ordered Sn$_{0.5}$Ge$_{0.5}$Si$_2$N$_4$ (space group #6) by revPBE => average electron effective mass 0.45 m_e
BaCdAsF (space group P4/nmm), +1% uniaxial strain along [001] by DFT (PBEsol) => average electron effective mass 0.25 m_e